DFT results

Br12 Ge1 Pb4 Sn1 (space group C2/m)
functional: r2SCAN+rVV10
directional harmonic mean hole mass ⟨1/mh*⟩⁻¹: 1.788 m₀

nickelous chloride (space group P63mc), 2D form, 2L
functional: r2SCAN+rVV10
directional harmonic mean hole mass ⟨1/mh*⟩⁻¹: 0.822 m₀
maximum site-projected spin moment: 1.595 μ_B

Hf1 K2 Li2 Se4 (space group C2/m)
functional: r2SCAN
remark: doubtful
directional harmonic mean hole mass ⟨1/mh*⟩⁻¹: 0.598 m₀

C1 Cs1 N1 Se1 (space group Pnma)
functional: PBEsol
remark: doubtful
directional harmonic mean hole mass ⟨1/mh*⟩⁻¹: 2.335 m₀

BiRhBr6 (space group C2), sheet, 3 layers
functional: rVV10
remark: doubtful
directional harmonic mean hole mass ⟨1/mh*⟩⁻¹: 2.387 m₀

Ba1 Mg2 O7 Ti2 (space group Cmm2)
functional: PBEsol
remark: doubtful
directional harmonic mean hole mass ⟨1/mh*⟩⁻¹: 1.508 m₀

Pt2 S10 Sn3 (space group C2/m)
functional: rVV10
directional harmonic mean hole mass ⟨1/mh*⟩⁻¹: 0.655 m₀
VRH shear modulus G: 21.76 GPa
VRH Young's modulus: 55.01 GPa
ν_VRH: 0.264

O6 Pd2 Se1 Te1 (space group Cm)
functional: optB88-vdW
remark: doubtful
directional harmonic mean hole mass ⟨1/mh*⟩⁻¹: 2.258 m₀